DFT results

Compound, Symmetry, Theory, Seebeck coefficient α at 900 K without doping [μV/K]
monoclinic ThCN, "C2/m, no. 12", r²SCAN with spin–orbit coupling, 267